Task: estimate the r²SCAN result for a F–As defect pair (Fᵢ–As_Si) in low quartz (silicon dioxide) (remark: F_i can rearrange into a lower defect).
Answer: association energy for (As_Si–Fᵢ)⁰ formed from As_Si¹⁺ + Fᵢ¹⁻ (energy cost of separating the pair) 1.84 eV

Task: estimate the r2SCAN+U result for a (110)-oriented surface of KTl₂MoF₆ (space group Fm-3m) (top layer 2 F, then KTl₂MoF₂, from the bulk band edges).
Answer: VBM depth below vacuum 5.0 eV

Q: What does r2SCAN+U give for the neutral Cr vacancy (V_Cr) in PdCrO₂ (space group R-3m) (Cr-rich regime)?
A: The formation energy E_f is 6.0 eV.

Task: estimate the r2SCAN with HSE06 band edges result for a substitutional Sb impurity at the Mo site (Sb_Mo) in molybdenum(VI) oxide (MoO₃) (space group P6₃/m).
Answer: emission linewidth at room temperature for hole capture by the -1 charge state 0.74 eV

Q: What does r2SCAN+rVV10 give for a (110)-oriented surface of K₄Ge(P₂S₆)₂ (space group C2/c) (top layer S, then K and 2 S)?
A: The outward relaxation of surface S atoms relative to the slab center is -0.10 Å.

Task: estimate the HSE06 result for the (110) surface of MgCdGe2P4 (space group I-4) (ending in P over CdGe, from the bulk band edges).
Answer: VBM depth below vacuum 5.8 eV

Task: estimate the r²SCAN result for a random mixed crystal of Sc₀.₅Cr₀.₅N (space group Fm-3m).
Answer: formation energy -1.5 eV per atom

Task: estimate the r2SCAN+U result for a (001)-oriented surface of La₂NiO₄ (space group P4₂/ncm) (top layer 2 O, then 2 La).
Answer: scalar surface stress ½ Tr f (positive if tensile) 2.4 N/m

Task: estimate the r2SCAN+rVV10 result for a (111)-oriented surface of C₂₈H₂₈CuN₁₄ (space group P-1) (top layer H, then N (out of C₂HN₂), C, H (out of CH), C, HN₂, C (out of CH), CHN, H, H, H, C₂HN (out of C₂HN₂), CH, CH₃ and C₂H₂).
Answer: μ_loc (topmost Cu atoms) 0.60 μB

Task: estimate the r2SCAN+rVV10 with HSE06 band edges result for the H vacancy (V_H) in C₆H₄CsNO₃ (space group P2₁/c) (Wyckoff 4e, x = 0.43, y = 0.12, z = 0.7, equilibrated with the competing phases the compound would decompose into).
Answer: formation energy (charge +1, Fermi level at VBM) 1.38 eV, formation energy (charge 0, Fermi level at VBM) 2.35 eV and formation energy (charge -1, Fermi level at VBM) 5.24 eV

Q: What does HSE06 give for magnesium telluromolybdate (MgMoTeO₆) (space group P2₁2₁2)?
A: The calculated monolayer bandgap E_g is 4.32 eV.

Task: estimate the r²SCAN result for a (0001)-oriented surface of Y₅Tl₃ (space group P6₃/mcm) (top layer 2 Y, then Y₃Tl₃).
Answer: WF 2.4 eV

Task: estimate the r2SCAN with HSE06 band edges result for a substitutional Tm impurity at the Na site (Tm_Na) in NaLi₃SiO₄ (space group I4₁/a) (in the growth limit that most favours this defect) (remark: further charges may be stable).
Answer: formation energy (charge +2, Fermi level at VBM) -6.50 eV, formation energy (charge +1, Fermi level at VBM) -1.34 eV and formation energy (charge 0, Fermi level at VBM) 4.38 eV

Task: estimate the RPA+ on HSE06's orbitals result for migration of the Sc vacancy in bixbyite scandia (q=-3) (remark: not checked against measurements).
Answer: migration energy for a single jump over the second-shortest distance (3.26 Å) 2.85 eV

Q: What does HSE06 give for a substitutional F impurity at the O site (F_O) in CoBO₃ (space group R-3c)?
A: The (0/1+) defect level above the top of the valence band is 1.05 eV and the donor ionization energy (0/1+) is 2.22 eV.

Q: What does r2SCAN+rVV10 give for a (100)-oriented surface of Ag₂GeTe₃ (space group Cmc2₁) (top layer AgTe, then GeTe)?
A: The outward relaxation of surface Te atoms relative to the slab center is 0.06 Å and the outward relaxation of surface Ag atoms relative to the slab center is -0.74 Å.